Calculated properties

1. α-cristobalite SiO2(101) with 4.9 single silanols per nm², C atom (in C5HCuF6O2; bonded to O and 2 C; one of 2 alike) of the adsorbed product of the step O-H* + Cu(hfac)2 → O-Cu(hfac)* + Hhfac, coverage 0.61 per nm²: HSE06 ΔSCF on r²SCAN+rVV10 geometries (remark: not checked against measurements; the product may have lower forms; less sure, as electrons probably drifted into a level that the hole pulls down) core-level C 1s binding-energy shift (relative to C bonded to 4 H in gaseous CH4) 3.32 eV